Simulation summary

HSE06+D3(BJ) gives Mg2Cl3Br (Pmm2) a calculated smallest direct gap of 5.542 eV, a shear modulus (Hill average) of 7.70 GPa, a Young's modulus (Hill average) of 20.20 GPa and a Poisson's ratio (Hill average) of 0.311.

DFT (PBEsol) predicts that Y2PtCuAl4 (Amm2) (remark: without LO-TO splitting) has a highest zone-center phonon of 372 cm-1.

PBEsol+D3(BJ) predicts that CsRbSrCaAs$_{2}$ (Pmm2) (remark: doubtful: it includes the strain energy of another functional's geometry) has an energy of mixing from Rb2SrCaAs2 and Cs2SrCaAs2 in the P-4m2 structure of 2.819 meV/atom.

PET-OMat-S (machine-learned potential) predicts that Mg$_{2}$HgZn$_{2}$S$_{5}$ (R3m) has a formation energy of -0.90 eV/atom.

hybrid DFT (HSE06) predicts that GaAlS$_{3}$ (Cc) (uniaxial [001] strain of +1.5%, laterally clamped) has a calculated smallest direct gap of 3.301 eV.

TM predicts that Li$_{2}$GeSe$_{3}$ (Imm2) (-1% (001) biaxial strain) has a volume of 22.7 Å³/atom.

hybrid DFT (HSE06) predicts that B19 WIr (Pmma) (-1.5% (010) biaxial strain) has a lowest optical phonon at the zone centre (negative if imaginary) of 79.70 cm⁻¹.

WC predicts that TiVTa$_{2}$O$_{8}$ (Imm2) has a density of states within about 0.4 eV of the Fermi level of 0.390 states/eV per atom, a spin polarisation near the Fermi level of 73.64 % and a largest spin moment on one atom of 1.894 μB.

MS-PBEl gives Sc$_{2}$Pd$_{2}$HgAu (Amm2) a volume of 18.0 Å³/atom.

PET-OMAD-S (machine-learned potential) gives wolframite-type magnesium tungsten oxide (+1% (001) biaxial strain) a lowest optical phonon at the zone centre (negative if imaginary) of 93.45 cm⁻¹.

r²SCAN+D3(BJ) predicts that SiC (Cmmm) (+0.8% biaxial strain in the (001) plane) has an energy relative to the unstrained cell of 1.609 meV/atom and a mean in-plane stress, positive in tension of 2.296 GPa.

DD-PBE0 predicts that ordered Sn$_{0.75}$Ge$_{0.25}$O$_{2}$ (P$\bar{4}$m2) has a calculated band gap of 3.67 eV.